First-principles data

formula  space group  system  theory  remark  result
In3TlI2Br2  P2_1/m, monoclinic  -  mBJ  -  computed excess of the least direct gap over the band gap in mBJ 0.16 eV
ScPt2Zn  Fm-3m  -  r2SCAN, for the best-conducting or the mean polarisation  above a zero of ε1 at 2.61 eV that is too damped to count  energy of the lowest plasmon for the best-conducting or the mean polarisation 12.34 eV
NbSeCl  R3m  -  DFT-HSE06  -  computed least direct gap 1.17 eV
AlZnPtLi  F-43m, cubic  -  linear response in PBEsol  -  electron-phonon coupling λ 0.36
Nb2BAs  P63/mmc  -  DFT-r2SCAN  -  lowest plasma frequency of any direction 2.66 eV; highest plasma frequency of any direction 3.92 eV; root-mean-square Fermi velocity 4.32 10⁵ m/s; resistivity times mean free path 23.4 10⁻¹⁶ Ω m²; resistivity times mean free path, along the best axis 16.9 10⁻¹⁶ Ω m²; resistivity times mean free path, along the worst axis 28.9 10⁻¹⁶ Ω m²
CsI2O5F  Cm  -  r2SCAN+rVV10  without LO-TO splitting  highest zone-center phonon 842 cm⁻¹
ordered GaSe0.75S0.25  P3m1, trigonal  -  r2SCAN with independent particles and vdW-DF-cx's gap  -  electronic permittivity by independent particles 8.27; spread of the onset of absorption between polarisations 1.00 eV
BeLiP  P6_3/mmc, hexagonal  -  DFT-HSE06  -  electronic permittivity 8.44; lowest optical vibration at Γ 115 cm⁻¹; highest vibration at Γ, with the longitudinal shift 758 cm⁻¹
LiSrPd  P4/nmm  -  DFT-r2SCAN  -  volume 23.7 Å³ per atom
Pd2MgLu  R-3m, rhombohedral  -  DFT-r2SCAN  -  volume 18.1 Å³ per atom
PtLi2H3  Immm, orthorhombic  -  DFT-r2SCAN  -  phonon-limited resistivity at 300 K along the best direction 4.63 μΩ cm; ratio of the highest to the lowest resistivity by direction 118.24; phonon-limited resistivity at 77 K by Ziman's formula in r2SCAN 1.01 μΩ cm; rise of the phonon-limited resistivity with temperature at 300 K in r2SCAN 0.523 % per K; Drude lifetime of the electrons at 300 K in r2SCAN 17.3 fs; plasma energy in r2SCAN 5.82 eV
TlAuSe  Cmcm  -  DFT-HSE06  -  computed least direct gap 1.08 eV; density 8.66 g/cm³; energy above competing phases 20 meV/atom
RbF3  Pnnm, orthorhombic  -  r2SCAN+rVV10  -  magnetic moment 0.00 μB per atom
PbAg2Li4Si  R-3m, rhombohedral  -  r2SCAN+rVV10  -  formation energy -0.24 eV per atom
Ga2Zn7H2Te9  Amm2, orthorhombic  -  r2SCAN with spin-orbit coupling  -  spin splitting at the valence edge in r2SCAN 2 meV; Rashba coefficient of the valence edge in r2SCAN 0.22 eV Å; share of the valence edge's spins on one axis in r2SCAN 98 %; overall share of the valence edge's spins on one axis in r2SCAN 94 %; spin splitting at the conduction edge in r2SCAN 12 meV
SnPbI4  P2_1/m, monoclinic  -  rev-vdW-DF2  -  volume 42.4 Å³ per atom
VAgF6  R-3, rhombohedral  -  G0W0 with spin-orbit coupling  -  computed band gap 3.04 eV
Ba3Ge3H2  C2/m, monoclinic  -  r2SCAN+rVV10  -  computed band gap 0.00 eV
ordered Mg0.5Cd0.5CO3  P-1, triclinic  temperature: 300  Boltzmann equation in r2SCAN  -  mean lattice thermal conductivity in r2SCAN at 300 K 3.08 W/(m K); lattice thermal conductivity in its worst direction at 300 K by the Boltzmann equation in r2SCAN 2.41 W/(m K); ratio of the best direction's lattice thermal conductivity to the worst's at 300 K by the Boltzmann equation in r2SCAN 1.53; mean width of the phonons, as a share of their frequency, in r2SCAN at 300 K 1.9 %; share of the lattice thermal conductivity that is tunnelling between modes at 300 K by the Boltzmann equation in r2SCAN 16 %
Pb2CaO3  Immm, orthorhombic  -  DFT-r2SCAN  -  formation energy -1.74 eV per atom
YOS  P-3m1, trigonal  -  r2SCAN+rVV10  -  formation energy -2.79 eV per atom
Be3K2SiAs4  C222, orthorhombic  -  r2SCAN, of the electrons alone  -  refractive index 2.649; birefringence 0.556
TiK2S3  Cmcm, orthorhombic  -  DFT-HSE06  -  computed band gap 2.05 eV
Ni3Hg2S2  R-3m  -  DFT-r2SCAN  -  volume 16.6 Å³ per atom
RbInTe2  I4/mcm  -  r2SCAN+rVV10  -  lowest optical vibration 49 cm⁻¹; highest vibration at Γ, with the longitudinal shift 188 cm⁻¹; frequency of Rb in step with its own copies 75 cm⁻¹
hafnium tritelluride  P2_1/m, monoclinic  -  r2SCAN+D4  -  volume 29.4 Å³ per atom
Na2Au8InAl7  P1  -  DFT-r2SCAN  -  energy above competing phases 92 meV/atom; cohesive energy 3.54 eV/atom; states at Fermi level 0.22 per eV per atom
SmCOB  Cm, monoclinic  -  DFT-r2SCAN  -  static dielectric constant 10.6
NaHoTi2O6  Pm  -  DFT-HSE06  4f levels left out  computed least direct gap 4.11 eV
LaPtH3  I4/mcm  -  DFT-r2SCAN  -  magnetic moment 0.00 μB per atom
BiYF6  Amm2, orthorhombic  -  r2SCAN, of the electrons alone, at long wavelengths  -  refractive index 1.734; birefringence 0.076
yttrium tungstate  C2/c, monoclinic  gap: G0W0  the Bethe-Salpeter equation (on r2SCAN's bands)  -  binding energy of the lowest singlet exciton by the Bethe-Salpeter equation 1.205 eV; height of the first bright exciton above the lowest singlet 125 meV; separation of the lowest singlet from the first that isn't dark 36 meV; total oscillator strength of the first bright exciton 0.13 per nm³; best-polarised oscillator strength of the first bright exciton 0.4 per nm³; height of the lowest singlet exciton above the lowest triplet 400.5 meV